| Compound | Symmetry | System | Functional | Remark | ΔE relative to C2/m [meV atom⁻¹] |
|---|---|---|---|---|---|
| ordered Mg0.75Zn0.25O | #65 | - | rigid-ion Morse (force field) | - | 0.26 |
| ilmenite CdSnO3 | R-3 | - | GGA-PBEsol | - | -99.44 |
| BaBiO3 | Pm-3m | - | SevenNet-l3i5 (machine-learned potential) | - | 19.82 |
| NiFe | #221 | - | GGA-PBEsol | doubtful: it includes the strain energy of another functional's geometry | 103.7 |
| TiMo | #221 | - | LAK | doubtful: it includes the strain energy of another functional's geometry | -64.78 |
| MnFe3 | #187 | - | GGA-PBEsol | doubtful: it includes the strain energy of another functional's geometry | -81.72 |
| L12 TiAl3 | Pm-3m | - | EAM (force field) | - | -103.9 |
| CaIrO3-type Ga2O3 | #63 | - | MACE-MPA-0 (machine-learned potential) | - | 266.2 |
| orthorhombic InVO4 | - | - | LDA+U | doubtful: it includes the strain energy of another functional's geometry | -21.80 |
| Y2Si2O7 | #11 | - | LDA | doubtful: it includes the strain energy of another functional's geometry | 5.92 |
| anatase TiO2 | - | - | GGA-PBE | doubtful: it includes the strain energy of another functional's geometry | 4.54 |
| NbO2 | #225 | - | revTPSS | doubtful: it includes the strain energy of another functional's geometry | 165.0 |
| trigonal Se | - | - | PBE+D3 | - | -102.3 |
| BiS2 | Pa-3 | - | PET-OMat-S (machine-learned potential) | doubtful: it includes the strain energy of another functional's geometry | 271.2 |
| Al2O3 | #148 | - | rigid-ion Morse (force field) | - | 78.46 |
| CoGe | P63/mmc | - | MACE-MPA-0 (machine-learned potential) | - | 431.4 |
| η2-AlCu | - | initial symmetry P-1 | PBE+D3(BJ) | doubtful: it includes the strain energy of another functional's geometry | -1.01 |
| ordered Zr0.5Ti0.5N | #123 | - | r²SCAN | doubtful: it includes the strain energy of another functional's geometry | 13.28 |
| B2 CoFe | Pm-3m | - | PET-OMat-S (machine-learned potential) | - | -37.95 |
| Li2FeCoO4 | R-3m | - | AM05 | doubtful: it includes the strain energy of another functional's geometry | -42.33 |
| HfO2 | P42/nmc | - | r²SCAN | doubtful | -30.72 |
| PdNi | #221 | - | GGA-PBEsol | doubtful: it includes the strain energy of another functional's geometry | 47.99 |
| Ta2O5 | #12 | C2 starting geometry | MACE-MPA-0+D3(BJ) (machine-learned potential) | - | 0.00 |
| ordered Mg0.5Zn0.5O | #166 | - | GGA-PBEsol | - | 3.64 |